{"compound": "Th2S3-type Ti2O3", "method": "r²SCAN+U", "energy offset ΔE to the next same-spin valence band [eV]": 0.00}
{"compound": "CsZnRuF6", "space_group": "Imma", "method": "r2SCAN", "energy offset ΔE to the next same-spin valence band [eV]": 0.16}
{"compound": "Na2LiRhO4", "space_group": "P2/m", "method": "r2SCAN", "energy offset ΔE to the next same-spin valence band [eV]": 0.00}
{"compound": "RbAuUSeS2", "space_group": "Cmcm", "method": "r²SCAN+rVV10", "energy offset ΔE to the next same-spin valence band [eV]": 0.26}
{"compound": "CaCoFeF6", "space_group": "P4_2nm", "method": "r²SCAN+U", "energy offset ΔE to the next same-spin valence band [eV]": 0.00, "separation of the valence-band edges of the two spin channels [eV]": 1.28}
{"compound": "Ba2LaPuO6", "space_group": "P2_1/c", "method": "r2SCAN", "energy offset ΔE to the next same-spin valence band [eV]": 0.00}
{"compound": "LaAgMgFeO6", "space_group": "Pc", "method": "r²SCAN+U", "energy offset ΔE to the next same-spin valence band [eV]": 0.00}
{"compound": "Na5PuO5", "space_group": "C2/m", "method": "r2SCAN", "energy offset ΔE to the next same-spin valence band [eV]": 0.00}